Crystal & Case & Method & Remark & C-H distance in the transition state (breaking bond) [Å] & Magnitude of the transition state's imaginary frequency (rigid slab) [cm-1] & Net Bader charge on the adsorbate in the transition state [e] & Zero-point correction to the forward barrier [eV] \\
\hline
reaction Zr(MeCp)* → Zr(cyclo[C(CH3)CHCCHCH])* + H* on Al-terminated D023-ZrAl3(110) & - & rev-vdW-DF2 & - & 1.62 & 1193 & -0.41 & -0.20 \\
reaction CH* → C* + H* on Co/Si-terminated CoSi(100) precovered with 15.4 Si per nm² & supercell area of 1.17 nm² & rev-vdW-DF2 & - & 1.79 & 891 & -2.47 & -0.18 \\
the reaction Mo((CH3)3CN)2(N(CH3)2)2* → Mo((CH3)3CN)2(CH3NCH2)(N(CH3)2)* + H* on Mo(321) precovered with 3.0 N(CH3)2 per nm² & 1.67 nm² cell & rev-vdW-DF2 & further bonds break past the saddle & 1.48 & 977 & -2.08 & -0.19 \\
the reaction Ti(N(CH3)2)2Cl2* → Ti(CH3NCH2)(N(CH3)2)Cl2* + H* on Si-terminated C54-TiSi2(111) precovered with 7.3 CH3 per nm² & 1.36 nm² cell & rev-vdW-DF2 & the layer has a lower arrangement that the search missed; the surface itself rearranges; counts from the reactant's rearranged layer; may include a further rebuilding of the surface & 1.71 & 966 & -0.38 & -0.18 \\